Computed values

InGaBAs₃ [P3m1, No. 156], neutral gallium antisite on the indium site, 24-atom cell, from the pure elements / PET-MAD-S 1.6 (machine-learned potential) / defect formation energy -0.6 eV
In2AlGaAs3Sb [Pm], neutral Sb vacancy, 32-atom cell, from the pure elements / GGA-PBEsol (remark: doubtful: it includes the strain energy of another functional's geometry) / defect formation energy 1.8 eV
BaPbS₂O₈ [Pmc2₁, No. 26], neutral oxygen vacancy (site 6 of 6), 24-atom cell, from the pure elements / optB86b-vdW (remark: doubtful: it includes the strain energy of another functional's geometry) / defect formation energy 2.8 eV
diamond cubic silicon, neutral interstitial hydrogen, 32-atom cell, from the pure elements / SevenNet-l3i5 (machine-learned potential) / defect formation energy 0.9 eV